Calculated properties

Al2Nb (Pmmn)
functional: r²SCAN
electron-phonon coupling parameter: 0.542
conduction-electron mean free path at 300 K: 6.076 nm

Pt (platinum)
functional: GGA-PBEsol
electron-phonon coupling parameter: 0.522
conduction-electron mean free path at 300 K: 6.013 nm
measured: electron–phonon coupling constant = 0.6 (empirical, from tunnelling, Tc and specific heat)

AlCuGaNi (F-43m)
functional: r²SCAN
electron-phonon coupling parameter: 0.317
conduction-electron mean free path at 300 K: 16.80 nm

AgAl3Ti2 (Cmmm)
functional: r²SCAN
electron-phonon coupling parameter: 0.185
conduction-electron mean free path at 300 K: 11.20 nm

Mo2NbV (Imm2)
functional: r²SCAN
electron-phonon coupling parameter: 0.303
conduction-electron mean free path at 300 K: 11.27 nm

Co2GeLi (Fm-3m)
functional: r²SCAN
electron-phonon coupling parameter: 0.112
conduction-electron mean free path at 300 K: 22.43 nm

Nb6NiRh (Pm-3)
functional: r²SCAN
electron-phonon coupling parameter: 0.510
conduction-electron mean free path at 300 K: 2.811 nm

Pd2B (C2/m)
functional: r²SCAN
electron-phonon coupling parameter: 0.442
conduction-electron mean free path at 300 K: 7.361 nm

MoTiV2 (Fm-3m)
functional: GGA-PBEsol
remark: doubtful
electron-phonon coupling parameter: 1.431
conduction-electron mean free path at 300 K: 1.439 nm

SnSr (Cmcm)
functional: GGA-PBEsol
electron-phonon coupling parameter: 0.255
conduction-electron mean free path at 300 K: 8.643 nm

CCdZr3 (Pm-3m), on the lattice of Zr3InC
functional: GGA-PBEsol
electron-phonon coupling parameter: 0.352
conduction-electron mean free path at 300 K: 5.018 nm

CNVW (Amm2), on the lattice of NbWCN
functional: GGA-PBEsol
remark: doubtful
electron-phonon coupling parameter: 0.096
conduction-electron mean free path at 300 K: 17.98 nm